Simulation summary

compound; space group; system; theory; remark; result
α-cristobalite SiO2(101) with 4.9 single silanols per nm²; -; "C atom (in C2H7NOSb; bonded to 3 H and N; C-N 1.46 Å) of the adsorbed product of the step O-Sb(NMe2)2* + H2O → O-Sb(NMe2)(OH)* + HNMe2 (earlier: Sb(NMe2)3 binds at O-H and loses NMe2 as HNMe2), coverage 0.61 per nm²"; r2SCAN on r2SCAN+rVV10 geometries; the product may have lower forms; ground-state Bader charge of C 0.30 e
a-Ta2O5 with OH coverage of 4.7 nm⁻²; -; "C atom (in C6H16HfN2; bonded to 2 H, N and C; one of 2 alike) of the adsorbed product of the step O-H* + O-Hf(NEtMe)3* → (O)2Hf(NEtMe)2* + HNEtMe (earlier: Hf(NEtMe)4 binds at O-H and loses NEtMe as HNEtMe), adsorbate coverage of 0.79 per nm²"; r2SCAN on r2SCAN+rVV10 geometries; "one small patch, and a learned potential made the glass; the surface is metastable, as it has a lower form; the product may have lower forms"; "ground-state Bader charge of C 0.40 e; Bader charge of C with the core hole (hole charge included) -0.73 e; number of electrons gained by the adsorbate on core-hole formation from Bader analysis, which overestimates the charge transfer 0.11"
bare β-Ga2O3(010); -; "C atom (in C2H5; bonded to 3 H and C) of reacted GaEt3 (split into C4H10Ga (on O) and C2H5 (on Ga)), coverage 0.73 per nm²"; r2SCAN on r2SCAN+rVV10 geometries; "the surface is metastable, as it has a lower form; other products may be lower"; "ground-state Bader charge of C 0.00 e; Bader charge of C with the core hole (hole charge included) -1.08 e; number of electrons gained by the adsorbate on core-hole formation from Bader analysis, which overestimates the charge transfer 0.23"
tungsten disilicide; I4/mmm; carbon trapped by the tungsten vacancy, C coordinated by 5 Si; DFT (r2SCAN); -; "net Bader charge of carbon -2.87 e; C Bader volume 13.9 Å3"
ZB indium(III) phosphide; -; Si dopant on an In site next to a C dopant on a P site, charge 0, atom: C with 1 Si at 1.87 Å and 3 In at 2.30 Å, part of the defect; DFT (r2SCAN); -; ground-state Bader charge of C -1.59 e
clean (-111) face of ZrO2 in the monoclinic phase; -; "C atom (bonded to 3 H and Ga; one of 2 alike) of intact adsorbed GaMe3, adsorbate coverage of 0.75 per nm²"; r2SCAN on r2SCAN+rVV10 geometries; -; "ground-state Bader charge of C -0.46 e; Bader charge of C with the core hole (hole charge included) -1.25 e; number of electrons gained by the adsorbate on core-hole formation from Bader analysis, which overestimates the charge transfer 0.15; spread of the C 1s initial-state shifts across like atoms (highest minus lowest) 0.10 eV"
clean Ir(111) surface; -; "C atom (in C5H7O2; bonded to H and 2 C, and to Ir of the surface) of the adsorbed product of the step Cu(acac)2 → Cu(acac)* + acac*, adsorbate coverage of 0.98 per nm²"; r2SCAN on r2SCAN+rVV10 geometries; the product may have lower forms; "ground-state Bader charge of C -0.09 e; Bader charge of C with the core hole (hole charge included) -1.10 e; number of electrons gained by the adsorbate on core-hole formation from Bader analysis, which overestimates the charge transfer 0.78"
4H-silicon carbide; -; H interstitial next to a Sc dopant on a Si site, 4H polytype, charge -2, on the Si site with 4 C at 1.88 to 1.89 Å, atom: C with 3 Si at 1.80 to 1.83 Å and 1 Sc at 2.13 Å, 2.1 Å from the defect; DFT (r2SCAN); -; "ground-state Bader charge of C -2.64 e; Bader charge difference Δq of C (defective minus pristine crystal) 0.09 e"
clean Ru(0001) surface; -; C atom (bonded to 2 C and 2 Co) of intact adsorbed dicobalt hexacarbonyl tert-butylacetylene, adsorbate coverage of 0.63 per nm²; r2SCAN on r2SCAN+rVV10 geometries; partly dissociated, with a bond stretched by over 18%; "ground-state Bader charge of C -0.22 e; Bader charge of C with the core hole (hole charge included) -1.06 e; number of electrons gained by the adsorbate on core-hole formation from Bader analysis, which overestimates the charge transfer 0.93"
bare Cu(100); -; C atom (bonded to 2 C and N, and to Cu of the surface) of intact adsorbed aniline, coverage 0.99 per nm²; r2SCAN on r2SCAN+rVV10 geometries; -; "ground-state Bader charge of C 0.32 e; Bader charge of C with the core hole (hole charge included) -0.87 e; number of electrons gained by the adsorbate on core-hole formation from Bader analysis, which overestimates the charge transfer 0.90"
clean Al(111) surface; -; "C atom (bonded to 3 H and N; C-N 1.47 Å; one of 4 alike) of intact adsorbed Sn(NMe2)4, adsorbate coverage of 0.91 per nm²"; r2SCAN on r2SCAN+rVV10 geometries; "partly dissociated, with a bond stretched by over 18%; at best metastable, as a reacted form is lower"; "ground-state Bader charge of C 0.30 e; Bader charge of C with the core hole (hole charge included) -0.80 e; number of electrons gained by the adsorbate on core-hole formation from Bader analysis, which overestimates the charge transfer 0.51"
bare Mo(110); -; C atom (bonded to N and 3 C) of intact adsorbed Ta(NtBu)(NEt2)3, coverage 0.65 per nm²; r2SCAN on r2SCAN+rVV10 geometries; -; "ground-state Bader charge of C 0.41 e; Bader charge of C with the core hole (hole charge included) -0.64 e; number of electrons gained by the adsorbate on core-hole formation from Bader analysis, which overestimates the charge transfer 0.64"
clean surface of Al2O3 in the amorphous phase; -; "C atom (in C2H5; bonded to 3 H and C) of reacted ZnEt2 (split into C2H5Zn (on O) and C2H5 (on Al)), adsorbate coverage of 0.90 per nm²"; r2SCAN on r2SCAN+rVV10 geometries; "one small patch, and a learned potential made the glass; other products may be lower"; "ground-state Bader charge of C -0.02 e; Bader charge of C with the core hole (hole charge included) -1.10 e; number of electrons gained by the adsorbate on core-hole formation from Bader analysis, which overestimates the charge transfer 0.12"
bare (0001) face of beta-Si3N4; -; "C atom (bonded to 3 H and N; C-N 1.49 Å) of intact adsorbed Hf(NEtMe)4, adsorbate coverage of 0.67 per nm²"; r2SCAN on r2SCAN+rVV10 geometries; "the surface is metastable, as it has a lower form; partly dissociated, with a bond stretched by over 18%"; "ground-state Bader charge of C 0.26 e; Bader charge of C with the core hole (hole charge included) -0.82 e; number of electrons gained by the adsorbate on core-hole formation from Bader analysis, which overestimates the charge transfer 0.16"
pristine GaAs(110); -; "C atom (bonded to O and Co; one of 2 alike) of intact adsorbed CoCp(CO)2, adsorbate coverage of 0.74 per nm²"; r2SCAN on r2SCAN+rVV10 geometries; less sure, as electrons probably drifted into a level that the hole pulls down; "Bader charge of C with the core hole (hole charge included) 0.37 e; number of electrons gained by the adsorbate on core-hole formation from Bader analysis, which overestimates the charge transfer 0.41"
bare θ-TaN(0001), ending in Ta; -; "C atom (in C2H6Si; bonded to 3 H and Si) of reacted SiMe3Cl (split into C2H6Si (on Ta), CH3 (on Ta) and Cl (on Ta)), adsorbate coverage of 1.12 per nm²"; r2SCAN on r2SCAN+rVV10 geometries; "the surface is metastable, as it has a lower form; other products may be lower"; "ground-state Bader charge of C -0.75 e; Bader charge of C with the core hole (hole charge included) -1.36 e; number of electrons gained by the adsorbate on core-hole formation from Bader analysis, which overestimates the charge transfer 0.75"
CuAu-type In0.5Ga0.5As; -; Te dopant on an As site next to a C dopant on an As site, In and Ga in alternate (001) planes (the real alloy is mostly random), charge 0, atom: C with 2 Ga at 2.00 to 2.03 Å and 2 In at 2.26 Å, part of the defect; DFT (r2SCAN); -; ground-state Bader charge of C -1.20 e
AlN(0001) surface with three F atoms per four surface Al atoms; -; "C atom (bonded to 3 H and Si; one of 2 alike) of intact adsorbed SiMe3(NMe2), adsorbate coverage of 1.00 per nm²"; r2SCAN on r2SCAN+rVV10 geometries; "the slab has an unscreened polarization field; a bond of the surface opens"; "ground-state Bader charge of C -0.74 e; Bader charge of C with the core hole (hole charge included) -1.39 e; number of electrons gained by the adsorbate on core-hole formation from Bader analysis, which overestimates the charge transfer 0.11; spread of the C 1s initial-state shifts across like atoms (highest minus lowest) 0.10 eV"
pristine MgO(100); -; "C atom (bonded to 3 H and Si; one of 2 alike) of intact adsorbed SiMe2(NMe2)2, adsorbate coverage of 0.71 per nm²"; r2SCAN on r2SCAN+rVV10 geometries; -; "ground-state Bader charge of C -0.78 e; Bader charge of C with the core hole (hole charge included) -1.41 e; number of electrons gained by the adsorbate on core-hole formation from Bader analysis, which overestimates the charge transfer 0.10"
hexagonal boron nitride; -; C dopant on a N site next to a C dopant on a B site, at the measured lattice, charge 0, atom: C with 1 C at 1.37 Å and 2 B at 1.50 Å, part of the defect; DFT (r2SCAN); -; ground-state Bader charge of C -1.22 e
clean Pt(111) surface; -; "C atom (bonded to H and 2 C, and to Pt of the surface; one of 5 alike) of intact adsorbed aniline, adsorbate coverage of 0.94 per nm²"; r2SCAN on r2SCAN+rVV10 geometries; -; "ground-state Bader charge of C -0.01 e; Bader charge of C with the core hole (hole charge included) -1.07 e; number of electrons gained by the adsorbate on core-hole formation from Bader analysis, which overestimates the charge transfer 0.88; spread of the C 1s initial-state shifts across like atoms (highest minus lowest) 0.17 eV"
clean Ge(100)-p(2×2) with buckled dimers; -; "C atom (in C4H10Al; bonded to 3 H and C; one of 2 alike) of reacted AlEt3 (split into C4H10Al (on Ge) and C2H5 (on Ge)), adsorbate coverage of 0.78 per nm²"; r2SCAN on r2SCAN+rVV10 geometries; other products may be lower; "ground-state Bader charge of C -0.01 e; Bader charge of C with the core hole (hole charge included) -1.11 e; number of electrons gained by the adsorbate on core-hole formation from Bader analysis, which overestimates the charge transfer 0.13; spread of the C 1s initial-state shifts across like atoms (highest minus lowest) 0.09 eV"
clean Si0.5Ge0.5(100)-p(2×2) with buckled dimers; -; "C atom (in C9H17HfN2; bonded to H, 2 C and Hf; one of 5 alike) of reacted HfCp(NMe2)3 (split into C9H17HfN2 (on Ge) and C2H6N (on Si)), adsorbate coverage of 0.82 per nm²"; r2SCAN on r2SCAN+rVV10 geometries; "one random arrangement of the alloy; other products may be lower"; "ground-state Bader charge of C -0.20 e; Bader charge of C with the core hole (hole charge included) -1.31 e; number of electrons gained by the adsorbate on core-hole formation from Bader analysis, which overestimates the charge transfer 0.20; spread of the C 1s initial-state shifts across like atoms (highest minus lowest) 0.12 eV"